Mg2Zn3O5 (space group R3m)
functional: PBE0@PBE
calculated widest gap in the density of states around EF: 3.786 eV
calculated electronic gap between occupied and empty levels: 3.786 eV
observed: Zn0.6Mg0.4O (alloy, wurtzite, P63mc): optical gap 4.35 eV (film, 298 K, direct-gap plot, excitonic edge, barrier layer, optical transmittance)